r²SCAN gives substitutional Se on the P site in ordered Hf0.5Zr0.5As0.5P0.5 (P-6m2, No. 187) (substituted fraction x = 1/8) a length of lattice vector a of 3.754 Å, a unit cell dimension c of 12.61 Å, a mean dopant-site bond length (CN = 6) of 2.691 Å and a volume change per atom of 0.744 %.

GGA-PBEsol predicts that the MgS (001) surface (P4_2/mnm, No. 136) (film thickness 10.2 Å) has an electron affinity χ of 3.00 eV.

SCAN+rVV10 predicts that Ti4C3Sb (C2/m, No. 12) (remark: doubtful: this method may have relaxed the cell to another structure than the given one) has a density of states within about 0.4 eV of the Fermi energy of 0.526 states/eV per atom.

GGA-PBEsol gives Al substituting for Si (9-fold site) in ScRh3Si7 (R-3c) (1 in 28) a density of states within about 0.4 eV of the Fermi energy of 0.126 states/eV per atom.